First-principles data

1. Li4Na2HgPb (space group P4/mmm): DFT (r2SCAN) computed band gap Eg 0.0 eV
2. ZrSiC2 (space group R3m): PBE0@PBE computed band gap Eg 2.4 eV